Crystal & Space group & Method & Result \\
\hline
Co$_{5}$Ni$_{2}$Pt & #59 & r²SCAN & zz component of the Ni electric-field-gradient tensor in its principal axis system 0.91 ×10²¹ V/m²; Ni quadrupolar asymmetry parameter η$_{Q}$ 0.60; Ni quadrupolar coupling constant C$_{Q}$ (absolute value) 3.55 MHz; highest pure quadrupole resonance frequency of nickel 1.88 MHz \\
Y$_{9}$C$_{4}$OI$_{8}$ & #59 & r2SCAN+rVV10 & L* 55; colour parameter a* -3; b* (CIELAB color) 1; colour coordinate C* (CIELAB) 3 \\
NiPd$_{2}$Bi$_{4}$ & #12 & r²SCAN & nickel 3d density of states at the Fermi energy per eV per nickel atom 0.61; palladium 4d density of states at the Fermi energy per eV per palladium atom 0.20; bismuth 6s density of states at the Fermi energy per eV per bismuth atom 0.047; bismuth 6p density of states at the Fermi energy per eV per bismuth atom 0.48 \\
PbGaTaO$_{5}$ & #15 & r2SCAN shifted to the HSE06 gap & E$_{onset}$ (direct absorption, α = 1/μm) 4.51 eV; calculated absorption threshold measured from the band-gap energy 0.51 eV; E$_{onset}$ (direct absorption, α = 10/μm) 4.88 eV; direct absorption coefficient at 589 nm 0.00 per μm; maximum theoretical PV efficiency for a 0.5-micrometer-thick absorber (direct absorption only) 0.0 % \\
NiAl$_{2}$Si & #62 & r²SCAN & real part of the dielectric function at 633 nm -0.74; ε$_{2}$ at 633 nm 30 \\
C$_{7}$H$_{14}$O$_{2}$Cl$_{2}$ & #1 & r2SCAN+rVV10 & hull distance 132 meV per atom; atomization energy per atom 4.16 eV per atom; crystal density 1.43 g cm⁻³ \\
Ca$_{2}$InMoO$_{6}$ & #12 & r2SCAN+U & Pugh's ratio B/G 2.39; speed of longitudinal sound waves 6.95 km s⁻¹; transverse elastic wave velocity v$_{t}$ 3.60 km s⁻¹; average acoustic velocity 4.03 km s⁻¹; Debye temperature 516 K; minimal lattice thermal conductivity (k$_{min}$) 1.5 W/(m·K) \\
BaMn2FeH8 & P-3 & r²SCAN & closest Fe–H contact distance 1.58 Å; closest Mn–H contact distance 1.87 Å; closest Ba–H contact distance 2.75 Å \\